{"compound": "cubic Ag₃TeO₄F", "space_group": "P4̄3m, no. 215", "method": "SevenNet-0 (machine-learned potential)", "remark": "without LO-TO splitting", "top optical phonon [cm⁻¹]": 700}
{"compound": "YHBrI", "space_group": "P63mc", "system": "-2% uniaxial strain along [0001]", "method": "r2SCAN+D3(BJ)", "remark": "without LO-TO splitting", "top optical phonon [cm⁻¹]": 1006}
{"compound": "orthorhombic Ca₃S₂Se", "space_group": "Immm, no. 71", "method": "PBEsol", "remark": "without LO-TO splitting", "top optical phonon [cm⁻¹]": 244}
{"compound": "tetragonal SrPd₂As₂", "space_group": "I4/mmm, no. 139", "system": "in the unit cell of SrCo₂As₂", "method": "PBEsol", "remark": "without LO-TO splitting", "top optical phonon [cm⁻¹]": 222}